Calculated properties

1. TiN (space group Fm-3m), Ir_i diffusion: optB86b-vdW on r2SCAN geometries (remark: not checked against measurements) migration barrier in all three dimensions 0.57 eV, highest saddle-point energy along the Ir diffusion path relative to bulk Ir 11.26 eV
2. Sn in place of one Si atom 0.4 Å below the Si-terminated ZrSi2(021) surface, axes c < a < b: rev-vdW-DF2 h_Sn above the clean-surface top atomic plane 0.08 Å, displacement Δr of Sn from its nominal lattice site 0.49 Å, nearest-neighbor Sn–Si distance 2.83 Å, nearest-neighbor Sn–Zr distance 2.98 Å, net Bader charge of Sn -0.20 e, maximum relaxation distance of any host atom 0.07 Å
3. CdSe (space group P63mc), wurtzite, (0001)[1-100] shear, all other stress components relaxed: DFT-PBEsol (remark: the same calculation in r2SCAN missed its lab check) τ_ideal (true shear stress, first peak) 2.13 GPa
4. interstitial H near the HfSiO4/Si(001) interface, depth 7.9 Å into Si measured from interface 2, the lower Si(001) face facing HfSiO4, 2 Si bonding partners at charge +1, 1 Si at charge -1: DFT-HSE06 (remark: one site in one model; shallow levels aren't counted) stable defect charge at EF − EV = 0, with EV that of Si 1 e, stable charge q with the Fermi energy at the bottom of the Si conduction band -1 e
5. alpha-cristobalite SiO2 (101) surface, single silanol coverage 4.9 /nm², reaction O-GeH3* + O3 → O-GeH2(OOOH)* (oxidant's insertion; following O-H* + Ge2H6 → O-GeH3* + GeH4; the grafted Ge is bonded to one O of the surface; GeH3 = germyl), surface cell area 1.63 nm²: ωB97M-V//r2SCAN+rVV10 (remark: not checked against measurements; one determinant describes ozone poorly) surface reaction barrier from the adsorbed reactant, E_act 0.52 eV, saddle-point energy relative to the separated reactants 0.22 eV, reverse activation energy 3.54 eV, max(Ej − Ei) over all states i and later states j of the reaction path 0.52 eV
6. Ga_Si defect 3.8 Å beneath the Co/Si-terminated (110) surface of CoSi2: rev-vdW-DF2 h_Ga above the clean-surface top atomic plane -3.76 Å, displacement Δr of Ga from its nominal lattice site 0.04 Å, nearest-neighbor Ga–Co distance 2.38 Å, nearest-neighbor Ga–Si distance 2.67 Å, net Bader charge of Ga 0.43 e, maximum relaxation distance of any host atom 0.13 Å
7. nitrogen vacancy near the interface of (1-100)-oriented GaN with Si3N4, distance to interface 2 = 2.5 Å, in a-Si3N4, Si coordination number 3: HISS (remark: one site in one model; one charge is only metastable; the same calculation in HSE06 missed its lab check) ε(0/-1) − E_VBM, GaN 4.19 eV
8. Dy2O3 (space group Ia-3), Pd on the Dy site, Wyckoff 8a site with 6 O neighbours, mean distance 2.28 Å, chemical potentials set to the elemental phases: r2SCAN with HSE06 band edges (remark: the guest's 4f shell is frozen; not checked against measurements) formation energy with the Fermi level at midgap 9.26 eV, thermodynamically stable charge state at EF = E_VBM + Eg/2 -1 e
9. Si0.5Ge0.5(100)-(2×1), with one Cl on each dimer atom, etch step (*Si)GeCl3 → *SiCl + GeCl2(g) (GeCl2 leaving; once the site has reacted with 2 HCl), at the Ge that starts bonded to Cl at 2.15, Cl at 2.15, Cl at 2.15 and Si at 2.43 Å, whose 2.15 Å bond breaks, whose 2.43 Å bond breaks, 1.22 nm² cell: rev-vdW-DF2//r2SCAN+rVV10 (remark: r2SCAN+rVV10 missed its lab check on desorption; includes the strain of a crowded layer; may include the relief of strain in an etched pit; one random arrangement of the alloy) energy of reaction to form the isolated products 0.02 eV, E_des of the gaseous product 0.35 eV
10. NbAl3 (space group I4/mmm), D022 structure, in shear on (010) along [100], other stresses relaxed: DFT-r2SCAN volumetric strain at a shear strain of 1.4% 0.0 %, volumetric strain at a shear strain of 3.5% 0.1 %, volumetric strain at a shear strain of 7% 0.5 %, volumetric strain at a shear strain of 10.5% 1.2 %, volumetric strain at a shear strain of 14% 2.2 %, volumetric strain at a shear strain of 17.5% 3.3 %
11. V_O–2H complex near the o-Hf0.5Zr0.5O2(100)/a-SiO2 interface, 3.0 Å deep in the o-phase Hf0.5Zr0.5O2, relative to interface 1: DFT-HSE06 (remark: one site in one model; the passivant doesn't stay bonded at the defect; its depth differs with its charge) total spin magnetization in charge state +4 0.00 Bohr magnetons
12. amorphous In-Ga-Zn-O (In:Ga:Zn = 3:1:1), O atom (bonded to 3 In and 1 Zn; 2.66 Å from the defect) at an O vacancy holding one H (charge +1; as H on metal; the missing O was bonded to 3 In and 1 Zn; nearest metals In at 2.1 Å, In at 2.2 Å, Zn at 2.6 Å, In at 2.7 Å and Zn at 2.9 Å): HSE06 on r2SCAN geometries (remark: such values missed their lab check; a learned potential made the glass) ¹⁷O C_Q -1.28 MHz
13. Si2H6 on EtCp-covered Co/Si-terminated CoSi(100) (1.9 EtCp per nm²), 1.56 nm² surface supercell: r2SCAN+rVV10//rev-vdW-DF2 (remark: the same calculation in rev-vdW-DF2 missed its lab check on clean surfaces; it may split as it lands; the slab's lower magnetic state isn't used) adsorption energy, with more negative values meaning stronger binding -2.64 eV
14. Sb at the Σ17 (530)[001] symmetric tilt grain boundary in bcc Mo, one solute atom per 0.87 nm²: DFT-r2SCAN (remark: not checked against measurements) ΔE_seg,FS from substitutional bulk Mo, solute in as-cleaved position, negative if bound -2.50 eV
15. amorphous Si3N4 with 4.3 NH2 and 4.3 NH per nm², band of the antisymmetric N-C stretch of CH3 bonded to N (mixed with the rock of CH3 bonded to N; the lower in wavenumber of 2 such; one mode per cell) at the reacting site after the step N-H* + Hf(NMe2)4 → N-Hf(NMe2)3* + HNMe2, 1.2 nm² cell: DFT-PBEsol (remark: not checked against measurements; one small patch, and a learned potential made the glass; the product may have lower forms; rough, from few k-points) infrared intensity per cell, sum of the two in-plane polarizations 49 km/mol
16. HCOOH* → COOH* + H* on Ru(10-15) precovered with 0.6 cymene nm⁻², 1.69 nm² cell, cymene: p-cymene: optB88-vdW//rev-vdW-DF2 (remark: the same calculation in rev-vdW-DF2 missed its lab check on clean surfaces' barriers; the search may have missed a lower arrangement of the layer; the clean surface was searched harder than the layer; the clean surface's value is doubtful; the clean surface's cell may differ in width) difference in gas-referenced transition-state energy between the covered and clean surfaces (covered − clean) 0.14 eV
17. In vacancy near the Al2O3/As-terminated In0.5Ga0.5As(001) interface, 5.4 Å into the In0.5Ga0.5As from interface 2, the lower As-terminated (001) face of In0.5Ga0.5As against Al2O3, at a site bonded to 4 As, Fermi level at the VBM of In0.5Ga0.5As, against tetragonal In: HISS (remark: one site in one model; a hybrid's energy for a metal is a doubtful reference; not checked against measurements) formation energy (q = 0) 3.40 eV, formation energy (q = -1) 3.64 eV, formation energy (q = -2) 4.91 eV, formation energy (q = -3) 5.89 eV
18. amorphous In-Ga-Zn-O (In:Ga:Zn = 10:1:1), O atom (bonded to 4 In; to 3 In without the defect; 2.79 Å from the defect) at an O vacancy holding two H (charge 0; as two H on metals; the missing O was bonded to 2 Ga and 1 Zn; nearest metals Ga at 1.6 Å, Ga at 2.1 Å, Zn at 2.1 Å, Ga at 3.2 Å and In at 3.5 Å): DFT-r2SCAN (remark: such values missed their lab check; a learned potential made the glass; includes a lasting rearrangement of the glass) ¹⁷O C_Q 2.41 MHz, asymmetry ηQ of the quadrupole coupling tensor 0.64
19. aqueous oxidation of the Si-Ge bond of Si(OH)2-Ge on an edge of a ten-atom cage cut from silicon and capped with H, as on a (100) face, with Si elsewhere (a cluster model of SiGe) by H2O2, reactants plus 3 explicit H2O, etchant conc. 1 M, multistep oxidative route: ωB97M-V/SMD//B3LYP-D4 (remark: this method missed its lab check; in ωB97M-V/SMD it lies below a neighboring minimum, so is no barrier from that side) activation free energy ΔG‡ from the isolated reactants to TS1 at 25 °C (H transfer with formation of the Si-O bond) 58.7 kJ/mol
20. wurtzite AlN, Li on the Al site, charge -1, spin 1/2, about C3v symmetry, nucleus: N with 3 Al at 1.82 to 1.85 Å and 1 Li at 1.95 Å, 3.34 Å from the atom with the most spin, mean of 3 alike: PBEsol on HSE06 geometries (remark: the sign means little, as η is near 1) ¹⁴N nuclear quadrupole coupling constant -0.46 MHz
21. rhombohedral YOF (space group R-3m), Er on Y's site: r2SCAN with HSE06 band edges (remark: the carriers may be the host's own; a further charge may be stable) max. stable charge state q 0.00 e
22. aqueous-phase reaction of OH⁻ with Si(OH)3-SiF3 (Si cluster model) that breaks the Si-Si bond, 1 M etchant, 3 more waters treated explicitly, associative channel: ωB97M-V/C-PCM//B3LYP-D4 (remark: this method missed its lab check) Gibbs energy of the fourth transition state relative to the separated reactants (Si-O forms and 2 H transfers, 25 °C) -8.6 kJ/mol, Gibbs free energy of the product complex relative to the separated reactants at 25 °C -123.1 kJ/mol
23. the aqueous cleavage of the Ge-Ge bond of GeH2(GeH3)-GeH3 (a cluster model of germanium) by F⁻, no further explicit waters, etchant at 1 mol/L, direct path with no adduct: PBE0-D3(BJ)/SMD//B3LYP-D4 (remark: this method missed its lab check; no saddle was found, so a constrained structure stands in for it; with so few waters the separated reactants lie too high, so the etchant seems too reactive) Gibbs energy of the transition state relative to the separated reactants (Ge-F forms and Ge-Ge breaks, 25 °C) 68.4 kJ/mol
24. gas-phase oxidative addition Ir(EtCp)(CO) + CH4 → IrH(EtCp)(CH3)(CO): r2SCAN-D4//ωB97X-D3(BJ) (remark: the same calculation in ωB97M-V missed its lab check on transition metals' reaction enthalpies; strong spin-orbit coupling is left out) reaction enthalpy ΔHr (298 K) -154.1 kJ/mol
25. CH2CHCH2/Ir(100): r2SCAN+rVV10//rev-vdW-DF2 (remark: the same calculation in rev-vdW-DF2 missed its lab check) formation energy ΔEf with respect to gaseous CH4 and H2 1.33 eV
26. sapphire (Al2O3), Y–vacancy defect pair (Y_Al–V_O), M_tot = 0 μ_B at q = +2, M_tot = 1 μ_B at q = +1, metastable state at q = +1: DD-r2SCAN (remark: such values missed their lab check) relaxation energy in charge state +2, from the equilibrium geometry of charge state +1 1.54 eV, S (q = +2, from the q = +1 geometry) 23, 1D effective phonon energy ħΩ, charge +2, +2/+1 CCD 59 meV, relaxation energy in charge state +1, from the equilibrium geometry of charge state +2 1.52 eV, S (q = +1, from the q = +2 geometry) 23, 1D effective phonon energy ħΩ, charge +1, +2/+1 CCD 59 meV
27. calcium-doped Hf0.5Zr0.5O2, antipolar orthorhombic phase (Pbca), 6.25% of cation sites doped, 3.12% of oxygen sites vacant as compensation, coherent with the (001) plane of the polar phase at 0% biaxial strain, in its own most stable orientation, one SQS supercell (Hf15Zr15Ca2O62): DFT-PBEsol (remark: not checked against measurements) energy difference from the polar Pca2_1 film, E − E_film(Pca2_1) -13.5 meV per formula unit
28. bare (001)-oriented monoclinic HfO2, reconstructed, one impact of a neutral 25 eV Ar atom, straight down the normal, aimed 1.65 Å off the O atom sitting 0.1 Å below the top and 1.17 Å off the O atom sitting 1.7 Å below the top, slab at 0 K, at the point of strongest force on the projectile: r2SCAN molecular dynamics (remark: one trajectory, not a mean) force acting on the projectile 15.5 eV/Å, d(projectile–nearest O) 1.82 Å, signed depth of the projectile from the uppermost host atom (positive downward) 0.49 Å
29. ZrSiO4 (space group I41/amd), vanadium on the Si site: DD-RSH-CAM (remark: this method missed its lab check on levels) emission linewidth at 300 K for electron capture by the +1 charge state 0.92 eV
30. gaseous SbF2Br, name: bromodifluoroantimony: binary-encounter-Bethe (BEB) theory on G0W0 levels//ωB97X-D3(BJ) (remark: not checked against measurements) Maxwellian electron-impact ionization rate coefficient at Te = 2 eV 1.8e-16 m³/s, Maxwellian electron-impact ionization rate coefficient at Te = 3 eV 1.7e-15 m³/s, Maxwellian electron-impact ionization rate coefficient at Te = 5 eV 1.2e-14 m³/s, Maxwellian electron-impact ionization rate coefficient at Te = 10 eV 6.6e-14 m³/s
31. bixbyite In2O3, Mo–N defect pair (Mo_In–N_O), charge +1, spin 1/2, on the In site with 6 O at a mean 2.19 Å, about C1 symmetry, nucleus: Mo with 1 N at 1.76 Å and 5 O at 1.99 to 2.21 Å, part of the defect and with the most spin: r2SCAN on HSE06 geometries (remark: not checked against measurements) CQ(⁹⁵Mo) -2.38 MHz
32. hydroxylated wurtzite ZnO(0001) with a bridging OH density of 5.6 × 10¹⁴ cm⁻², surface O atom (bonded to H and 2 Zn; accepting an H bond from N; 0.4 Å above the adsorbate-free surface's top heavy atom) beside intact adsorbed HNMe2, adsorption density 0.92 nm⁻²: PBEsol ΔSCF on r2SCAN+rVV10 geometries (remark: the slab has an unscreened polarization field; the slab's own field lowers the top's lines by roughly 0.2 eV against the substrate's; a bond of the surface opens) O 1s core-level binding energy (CLBE, from the surface's pre-adsorption vacuum level, aligned to one measured peak) 534.63 eV, ΔEB(O 1s) relative to the substrate line 1.11 eV